rock salt tin monotelluride, Mo dopant on a Sn site, sublattice concentration 1/16 / DFT (PBEsol) (remark: doubtful: the moment doesn't fit the electron count, so bands are partly filled on this k-mesh) / net spin moment of the cell: 3.265 μB / largest spin moment on one atom: 2.259 μB
Ti6CBi2 in I4/mmm, (101) surface, 4.8 Å film / hybrid DFT (HSE06) (remark: doubtful) / electron affinity: 3.83 eV
In$_3$Ga$_3$B$_2$As$_8$ in Pm, Si dopant on an In site (site 1 of 3), sublattice concentration 1/6 / hybrid DFT (HSE06) (remark: doubtful) / net spin moment of the cell: 0.000 μB / largest spin moment on one atom: 0.000 μB
TaCsP2O8 in C2/m, F-on-O substitution (F(O)) (site 2 of 3), 1 out of 24 / hybrid DFT (HSE06) (remark: doubtful: a hybrid seldom loses a moment, so this one has probably kept a false state from its start) / calculated widest gap near the Fermi level: 5.000 eV / calculated gap between filled and empty levels: 0.000 eV / net spin moment of the cell: 0.000 μB / largest spin moment on one atom: 0.000 μB
RuCo$_5$Ni$_4$ in Pm, Mn dopant on a Co site (site 3 of 5), x_Mn = 20% / BEEF-vdW / density of states within about 0.4 eV of the Fermi level: 1.208 states/eV per atom / spin polarisation near the Fermi level: -16.04 % / net spin moment of the cell: 12.6 μB / largest spin moment on one atom: 3.046 μB
Ta3NiS6 in P6322, neutral Ni-on-Ta antisite (site 2 of 2), 40-atom cell / DFT (r2SCAN) / mean outward shift of the defect site's first shell of neighbours: 0.007 Å / largest shift of a host atom: 0.070 Å
Rb2VF4 in I4/mmm, Ba substituting for Rb, 1 in 8 / PBEsol+DMFT / largest lasting moment of a d shell in the paramagnet: 2.975 μB / largest instantaneous moment of a d shell: 2.992 μB
KAgZrF$_6$ in P312, Br dopant on a F site, x_Br = 2.78% / DFT (PBEsol) / calculated widest gap near the Fermi level: 3.103 eV / calculated gap between filled and empty levels: 3.103 eV
β-YDS in C2/m, Ba dopant on an Y site, sublattice concentration 1/6 / DFT (PBEsol) / net spin moment of the cell: 0.986 μB / largest spin moment on one atom: 0.123 μB
Ti$_2$Pt$_2$Se$_7$Te in Pm, neutral antisite Pt on the Ti sublattice (site 2 of 2), 24-site supercell / r2SCAN+rVV10 / density of states within about 0.4 eV of the Fermi level: 0.281 states/eV per atom
CaPb$_2$Te$_3$, (010)-cut slab, thickness ≈ 10 Å, Ba substituted for the outermost Ca / DFT (r2SCAN) / ionization potential: 4.15 eV
HfTiNi$_2$ in R$\bar{3}$m, (11$\bar{2}$0) surface, t$_{film}$ = 4.1 Å / DFT (PBEsol) / work function: 3.76 eV
YInSnBr$_6$ in P312, (11$\bar{2}$0) surface, t$_{film}$ = 11.1 Å / DFT (PBEsol) / surface energy: 0.19 J/m²
scheelite-type lutetium vanadate in I4$_1$/a, (101) surface, t$_{film}$ = 13.5 Å / DFT (r2SCAN) / ionization potential: 6.35 eV
magnesium molybdate (MgMoO$_4$) in Cmcm / hybrid DFT (HSE06) / lattice constant a: 5.728 Å / lattice constant b: 8.665 Å / lattice constant c: 6.421 Å
Mg2GeSiN4 in Pmn21, (010) surface, 11.4 Å film / hybrid DFT (HSE06) / ionization potential: 5.11 eV